Simulation summary

According to DFT-r2SCAN, magnesium and titanium co-doped Al₀.₇₅Sc₀.₂₅N, hexagonal BN-like polymorph with planarity enforced, 8.33% and 8.33% of cation sites respectively (no applied stress, one SQS realization with cell contents Al₂₈Sc₁₂Ti₄Mg₄N₄₈) (remark: not checked against measurements) has an a-axis lattice parameter of 3.434 Å and a c-axis lattice parameter of 4.287 Å.
At the r2SCAN on HSE06 geometries level, a Cd-on-Ga substitution adjacent to a P-on-N substitution in gallium mononitride (GaN) (charge 0, spin 1/2, about Cs symmetry, nucleus: Ga with 3 N at 1.92 to 1.94 Å and 1 P at 2.22 Å, 2.22 Å from the atom with the most spin, mean of 2 alike) shows a nuclear quadrupole coupling constant (NQCC) of gallium-69 of 9.84 MHz and a Voronoi spin population of the atom of 0.004 electrons.
At the HSE06 on r2SCAN geometries level, an O atom (bonded to 2 Ga and 1 Zn; 2.48 Å from the defect) at interstitial H (charge -1; as H on metal; nearest metals Ga at 1.7 Å, In at 2.2 Å, Ga at 2.8 Å, Zn at 2.9 Å and In at 3.0 Å) in a-InGaZnO (In:Ga:Zn = 2:3:1) (remark: such values missed their lab check; a learned potential made the glass; usually not the lowest form at this charge; includes a lasting rearrangement of the glass) shows a ¹⁷O C_Q of 5.30 MHz.
According to PBE0-D3(BJ)//ωB97X-D3(BJ), the gas-phase dissociative electron attachment e⁻ + MgCp(tBu) → Mg(tBu) + Cp⁻ (remark: not checked against measurements) has an E_th (thermochemical, 0 K) of 1.67 eV.
According to rev-vdW-DF2, Al(CH3)2 adsorbed on Al/Sc-terminated Al3Sc(111) precovered with 2.5 acac per nm² (2.03 nm² cell, acac: acetylacetonate) has a Bader charge on the adsorbate (net) of 0.79 e, a ΔΦ (after minus before adsorption) of 0.18 eV and a highest harmonic wavenumber of the adsorbate of 2997 cm^-1.
At the r2SCAN+rVV10//rev-vdW-DF2 level, the reaction SiH₂I₂* → SiH₂I* + I* on Ni/Si-terminated NiSi(111) with 1.9 dmap (1-dimethylamino-2-propoxide) per nm² preadsorbed (1.54 nm² cell, dmap: 1-dimethylamino-2-propoxide) (remark: the same calculation in rev-vdW-DF2 missed its lab check on clean surfaces' barriers; the layer has a lower arrangement that the search missed) shows an activation barrier relative to the adsorbed reactant of 0.27 eV, a reverse activation barrier from the separately adsorbed products of 1.71 eV and a transition-state energy referenced to the vapor-phase reactant of -0.75 eV.
At the DFT-r2SCAN level, Pca2₁ Hf₀.₅Zr₀.₅O₂ with 6.25% Er on cation sites, compensated by vacancies on 1.56% of O sites (polar-phase (111) in-plane lattice, ε_∥ = +2%, this phase in its lowest-energy epitaxial orientation, single quasirandom Hf₁₅Zr₁₅Er₂O₆₃ supercell) (remark: not checked against measurements) shows an energy relative to the polar orthorhombic Pca2_1 film of 0.0 meV per formula unit.
According to r2SCAN molecular dynamics, one impact of a neutral 25 eV Xe atom on bare Si(100)-p(2×2) surface with asymmetric dimers (perpendicular incidence, nominal impact point 0.1 Å from the topmost Si, incidence axis 0.10 Å from Si in the top layer and 1.82 Å from Si 1.4 Å below that layer, T_s = 0 K, depth zero at the host's topmost atom and increasing into the bulk) (remark: one trajectory, not a mean) has a nearest-neighbor distance d_NN of the projectile at 1.3 fs of 4.18 Å, a nearest-neighbor distance d_NN of the projectile at 11.6 fs of 3.56 Å, a nearest-neighbor distance d_NN of the projectile at 22.4 fs of 2.93 Å, a nearest-neighbor distance d_NN of the projectile at 33.4 fs of 2.38 Å, a nearest-neighbor distance d_NN of the projectile at 45.1 fs of 2.06 Å and a nearest-neighbor distance d_NN of the projectile at 47.6 fs of 2.06 Å.
According to DD-r2SCAN, a Ca-on-La substitution adjacent to a vacancy on the O sublattice in rhombohedral perovskite lanthanum aluminium oxide (lowest-energy configuration for each charge state) (remark: rough, as the host's stress is far from linear; the supercell may bias an open shell's anisotropy; not checked against measurements) has a formation energy sensitivity to equibiaxial tensile strain in the (001) plane for the defect with charge 0, ∂E_form/∂ε of 63 meV/%, a dE_f/dε for uniaxial stress ∥ [100] (ε > 0 in tension, q = 0, min. over orientations) of -10 meV/% and a dE_f/dε for uniaxial stress ∥ [100] (ε > 0 in tension, q = 0, max. over orientations) of 27 meV/%.
At the r2SCAN on HSE06 geometries level, a Ca-on-Ga substitution adjacent to a Cl-on-O substitution in β-gallium sesquioxide (charge +1, spin 1/2, on the O site with 3 Ga at a mean 1.91 Å and the Ga site with 6 O at a mean 2.00 Å, about C1 symmetry, nucleus: O with 3 Ga at 1.86 to 1.96 Å, 2.71 Å from the atom with the most spin) (remark: in a test radical the isotropic part was over 25% off the all-electron value) shows a ¹⁷O isotropic hyperfine coupling constant of -11.4 MHz and an A_dip(¹⁷O) (A∥ = A_iso + 2A_dip) of -11.8 MHz.
At the HSE06 on r2SCAN geometries level, an O atom (neighbours Ga at 1.84 Å (which has 4 O), Ga at 1.91 Å (5 O), Ga at 1.93 Å (3 O); 2.57 Å from the defect) at an O vacancy with one H 2.4 Å away (charge 0; as H on metal; the missing O was bonded to 2 In and 1 Ga; the metals nearest to the vacant site are Ga at 1.7 Å, In at 2.0 Å, In at 2.6 Å, In at 3.1 Å and Ga at 3.5 Å) in amorphous In-Ga mixed oxide with a molar In-to-Ga ratio of 1:2 (remark: a learned potential made the glass; this form is never the stable one in HSE06) shows a spin-up minus spin-down s-electron count in the atomic PAW sphere of 0.007 electrons and a p-electron spin moment of the atom within its PAW sphere of 0.045 electrons.
At the B3LYP-D4/C-PCM level, the fourth transition state in the aqueous cleavage of the Si-N bond of Si(NHSiH3)(NH2)2-NHSiH3 (a cluster model of silicon nitride) by HF with H3PO4 (3 further explicit waters, etchant at 1 mol/L, its parts already together, associative path; at this point: Si-N breaks) shows a Si–N(leaving group) distance of 2.755 Å and a magnitude of the imaginary vibrational frequency of 95 cm^-1.